First-principles data

AlB2-type TaB2 in P6/mmm was studied in LDA+SOC, where its density of states within about 0.2 eV of the Fermi level equals 0.329 states/eV per atom and its mean Fermi velocity equals 8.574 10⁵ m/s.

Within PBE+D3(BJ), WMoS4 in P-3m1 (+0.5% biaxial strain in the (0001) plane) is found to have an energy relative to the unstrained cell of 0.784 meV/atom and a mean in-plane stress, positive in tension of 1.435 GPa.

A sheet of CaPb3I8 (biaxial in-plane strain ε = +1.5%) was studied in PET-MAD-S 1.6 (machine-learned potential) (remark: without LO-TO splitting), where its highest zone-center phonon equals 167 cm-1.

Within PBEsol, MnCo2Pt3Ni2 in P4mm is found to have a magnetic moment of 0.80 μB/atom.

PtSSe in C2/m (-0.5% strain applied along the [001] axis) was studied in PBE+D3(BJ) (remark: doubtful), where its density of states within about 0.2 eV of the Fermi level equals 0.136 states/eV per atom.

Within PET-OMat-S (machine-learned potential), Hf2TaNb2C5 in C2/m is found to have a formation energy of -0.77 eV/atom.

Within PBEsol, MnFePtNi in P4mm is found to have a volume of 12.6 Å³/atom.

Within PBE, Ti3W3Al2C4 in P-3m1 (biaxial ε∥ = -0.75%, (10-10) plane) is found to have a density of states within about 0.4 eV of the Fermi level of 0.351 states/eV per atom, an energy relative to the unstrained cell of 1.830 meV/atom and a mean in-plane stress, positive in tension of -3.248 GPa.